tetragonal PtMo₂Ti₃ (P4/mmm), P = 2 GPa; PBEsol+SOC; computed bandgap 0.00 eV
cubic SnAgLi₂ (Fm-3m), constrained to the Rh₂AgSn lattice; rev-vdW-DF2; computed bandgap 0.00 eV